Calculations on Hf7Sr2O16 in R-3 with r2SCAN yield a magnetic moment per atom of 0.0 Bohr magnetons per atom. Calculations on GaInTeSe in P-6m2 with r2SCAN+rVV10 yield a magnetic moment per atom of 0.0 Bohr magnetons per atom. With r2SCAN, we obtain for Ni2Rh13 in P-1 (remark: the magnetic order is undecided) a magnetic moment per atom of 0.3 Bohr magnetons per atom. Calculations on Ni7RhO16 in P-3m1 with r2SCAN+U+rVV10 (remark: the magnetic order is undecided) yield a magnetic moment per atom of 0.0 Bohr magnetons per atom. Calculations on CsLaCdS3 in Cmcm with HSE06 yield a magnetic moment per atom of 0.0 Bohr magnetons per atom. With PBEsol, we obtain for orthorhombic CaHfO3 in Pnma a magnetic moment per atom of 0.0 Bohr magnetons per atom. Calculations on CdCa2O3 in Cmcm with HSE06 yield a magnetic moment per atom of 0.0 Bohr magnetons per atom. With HSE06, we obtain for tetragonal strontium bismuth tantalate a magnetic moment per atom of 0.0 Bohr magnetons per atom. Calculations on Sn7Be8VAs16 in I-4 with r2SCAN yield a magnetic moment per atom of 0.0 Bohr magnetons per atom. Calculations on ThCo2Ni3 in Cmmm with r2SCAN yield a magnetic moment per atom of 0.6 Bohr magnetons per atom. With r2SCAN+rVV10, we obtain for HfZrS6 in Pm a magnetic moment per atom of 0.0 Bohr magnetons per atom. Calculations on MgGd2BaO5 in P4/mbm with r2SCAN yield a magnetic moment per atom of 0.0 Bohr magnetons per atom.